Computed values

With r2SCAN meta-GGA, we obtain for Ge at the Nb position (Ge(Nb)) in NbAsO5 (space group P4/n, no. 85) (1 out of 8) a net spin moment of the cell of 1 μB and a largest spin moment on one atom of 0.785 μB.